| crystal | space group | case | method | remark | result |
|---|---|---|---|---|---|
| 3C-silicon carbide | - | (110) biaxial strain, ε_∥ = +3%, ε_⊥ = 0 | DFT (PBEsol) | - | mean nearest-neighbour distance 1.912 angstrom; shortest C–neighbor distance in the first coordination shell 1.912 angstrom; maximum distance from C to its first-shell neighbors 1.939 angstrom |
| HfW2N3 | P-3m1 | on the lattice of HfTi2N3 | DFT (PBEsol) | - | mean nearest-neighbour distance 2.136 angstrom; average distance from the W site to its 6 nearest neighbors 2.150 angstrom |
| Cr3GeN | R-3m | on the lattice of Cr3SnN | DFT (PBE) | - | mean nearest-neighbour distance 2.142 angstrom; average distance from the Ge site to its 12 nearest neighbors 2.798 angstrom |
| Zr₂TiHfTe₈ | - | ultrathin sheet | DFT (PBE) | - | mean nearest-neighbour distance 2.852 angstrom; thickness d from the bottommost to the topmost atom 3.643 angstrom; unit-cell parameter a 7.838 angstrom; b-axis lattice constant 13.58 angstrom; average distance from the Ti site to its 6 nearest neighbors 2.821 angstrom |
| ordered Hf₀.₅Zr₀.₅ | No. 164 | cell parameters taken from ZrTi | DFT (PBEsol) | - | mean nearest-neighbour distance 2.996 angstrom; average distance from the Hf site to its 12 nearest neighbors 3.015 angstrom |
| TaRuN2 | P63/mmc | on the lattice of MoRuN2 | DFT (PBEsol) | - | mean nearest-neighbour distance 2.147 angstrom; average distance from the Ta site to its 6 nearest neighbors 2.145 angstrom |
| CsCl-type lead telluride | - | cell parameters taken from InTe | DFT (PBE) | - | mean nearest-neighbour distance 3.364 angstrom; average distance from the Pb site to its 8 nearest neighbors 3.364 angstrom |
| μ-phase Fe₆Ta₇ | - | (0001) biaxial strain, ε_∥ = +1.6%, ε_⊥ = 0 | DFT (PBEsol) | - | mean nearest-neighbour distance 2.561 angstrom; shortest Ta–neighbor distance in the first coordination shell 2.541 angstrom; maximum distance from Ta to its first-shell neighbors 3.160 angstrom |
| PdSeO₄ (palladium selenate) | No. 15 | [100], [010] shear strain component = +3.6% | DFT (PBEsol) | - | mean nearest-neighbour distance 1.741 angstrom; shortest O–neighbor distance in the first coordination shell 1.688 angstrom; maximum distance from O to its first-shell neighbors 1.695 angstrom |
| MoRu3 | P3m1 | +3% uniaxial strain along [0001], other dimensions held | r2SCAN meta-GGA | - | mean nearest-neighbour distance 2.702 angstrom; shortest Mo–neighbor distance in the first coordination shell 2.727 angstrom; maximum distance from Mo to its first-shell neighbors 3.044 angstrom |
| InTi | No. 221 | cell parameters taken from HfIn | DFT (PBEsol) | - | mean nearest-neighbour distance 3.014 angstrom; average distance from the Ti site to its 8 nearest neighbors 3.014 angstrom |
| CuGaInO₄ | No. 160 | uniaxial ε_[0001] = +2%, ε_⊥ = 0 | DFT (PBEsol) | - | mean nearest-neighbour distance 1.991 angstrom; shortest In–neighbor distance in the first coordination shell 2.189 angstrom; maximum distance from In to its first-shell neighbors 2.254 angstrom |
| AuLiSe | No. 194 | - | DFT (PBEsol) | - | mean nearest-neighbour distance 2.701 angstrom; unit-cell parameter a 4.353 angstrom; average distance from the Se site to its 3 nearest neighbors 2.513 angstrom |
| Ni₃CoGe₂Si₂ | No. 99 | uniaxial ε_[001] = +1.6%, ε_⊥ = 0 | DFT (PBEsol) | - | mean nearest-neighbour distance 2.377 angstrom; shortest Ni–neighbor distance in the first coordination shell 2.336 angstrom; maximum distance from Ni to its first-shell neighbors 2.741 angstrom |
| BaMnPBi | No. 139 | uniaxial ε_[001] = -4.5%, ε_⊥ = 0 | DFT (PBE) | not the ground state | mean nearest-neighbour distance 2.854 angstrom; shortest P–neighbor distance in the first coordination shell 2.431 angstrom; maximum distance from P to its first-shell neighbors 2.431 angstrom |
| TaFeLaKO₆ | No. 99 | cell parameters taken from KLaAlTaO₆ | DFT (PBEsol) | - | mean nearest-neighbour distance 2.070 angstrom; average distance from the Fe site to its 6 nearest neighbors 1.955 angstrom |
| ThCr2Si2-type Ni₂BaAs₂ | - | uniaxial ε_[001] = +2%, ε_⊥ = 0 | DFT (PBE) | - | mean nearest-neighbour distance 2.596 angstrom; shortest As–neighbor distance in the first coordination shell 2.372 angstrom; maximum distance from As to its first-shell neighbors 2.372 angstrom |
| InTaBaSi₂ | No. 65 | cell parameters taken from BaHfInSi₂ | DFT (PBE) | - | mean nearest-neighbour distance 2.765 angstrom; average distance from the Ta site to its 6 nearest neighbors 2.742 angstrom |
| TiSeTe | No. 186 | cell parameters taken from MoSeTe | PBE+D3(BJ) | - | mean nearest-neighbour distance 2.593 angstrom; average distance from the Ti site to its 6 nearest neighbors 2.640 angstrom |
| Bi2As2SeTe2S3 | - | sheet | DFT (PBE) | - | mean nearest-neighbour distance 2.669 angstrom; thickness d from the bottommost to the topmost atom 7.281 angstrom; unit-cell parameter a 4.002 angstrom; b-axis lattice constant 6.969 angstrom; mean first-shell distance at the As site 2.700 angstrom |
| Hf₂S₃O | No. 4 | (100) biaxial strain, ε_∥ = -2.4%, ε_⊥ = 0 | DFT (PBE) | - | mean nearest-neighbour distance 2.280 angstrom; shortest O–neighbor distance in the first coordination shell 2.084 angstrom; maximum distance from O to its first-shell neighbors 2.102 angstrom |
| LiAgS | No. 63 | (010) biaxial strain, ε_∥ = +2%, ε_⊥ = 0 | DFT-LDA | - | mean nearest-neighbour distance 2.374 angstrom; shortest Li–neighbor distance in the first coordination shell 2.421 angstrom; maximum distance from Li to its first-shell neighbors 2.428 angstrom |
| TaNbP2 | Imm2 | +2.4% biaxial strain in the (010) plane, other dimensions held | DFT (PBE) | - | mean nearest-neighbour distance 2.576 angstrom; shortest Ta–neighbor distance in the first coordination shell 2.570 angstrom; maximum distance from Ta to its first-shell neighbors 2.581 angstrom |
| Bi₂AsSb₃Se₄Te₅ | - | ultrathin sheet, ε_xx = +2.4%, other strain components zero, x ∥ shortest lattice vector | DFT-LDA | - | mean nearest-neighbour distance 2.876 angstrom; thickness d from the bottommost to the topmost atom 6.998 angstrom; shortest Se–neighbor distance in the first coordination shell 2.755 angstrom; maximum distance from Se to its first-shell neighbors 3.058 angstrom |
| GaSc₂YN₄ | No. 119 | cell parameters taken from YSc₂InN₄ | DFT (PBEsol) | - | mean nearest-neighbour distance 2.270 angstrom; average distance from the Ga site to its 6 nearest neighbors 2.325 angstrom |
| GeMoTe₃ | - | ultrathin sheet | DFT (PBEsol) | not the ground state | mean nearest-neighbour distance 2.601 angstrom; thickness d from the bottommost to the topmost atom 3.507 angstrom; unit-cell parameter a 6.850 angstrom; average distance from the Mo site to its 6 nearest neighbors 2.786 angstrom |
| Ti₂CaBaO₆ | No. 123 | uniaxial ε_[001] = +2%, ε_⊥ = 0 | DFT (PBEsol) | - | mean nearest-neighbour distance 2.127 angstrom; shortest Ti–neighbor distance in the first coordination shell 1.960 angstrom; maximum distance from Ti to its first-shell neighbors 1.990 angstrom |
| Ta₂Hf₃ | No. 156 | cell parameters taken from Ti₃Ta₂ | DFT (PBEsol) | - | mean nearest-neighbour distance 2.884 angstrom; average distance from the Hf site to its 12 nearest neighbors 2.903 angstrom |
| Bi₃AsO₇ | No. 2 | (001) biaxial strain, ε_∥ = +1%, ε_⊥ = 0 | DFT (PBE) | - | mean nearest-neighbour distance 2.010 angstrom; shortest As–neighbor distance in the first coordination shell 1.843 angstrom; maximum distance from As to its first-shell neighbors 1.989 angstrom |
| ZnMgSiO₄ | No. 24 | [010], [100] shear strain component = +4.5% | DFT (PBEsol) | - | mean nearest-neighbour distance 1.736 angstrom; shortest Mg–neighbor distance in the first coordination shell 1.957 angstrom; maximum distance from Mg to its first-shell neighbors 1.985 angstrom |
| ZrWS₂Te₂ | No. 187 | cell parameters taken from WMoS₂Te₂ | rVV10 | - | mean nearest-neighbour distance 2.709 angstrom; average distance from the Zr site to its 6 nearest neighbors 2.944 angstrom |
| ordered Hf₀.₅Ti₀.₅O₂ | No. 31 | (010) biaxial strain, ε_∥ = -3.6%, ε_⊥ = 0 | DFT (PBEsol) | - | mean nearest-neighbour distance 1.870 angstrom; shortest Ti–neighbor distance in the first coordination shell 1.768 angstrom; maximum distance from Ti to its first-shell neighbors 1.988 angstrom |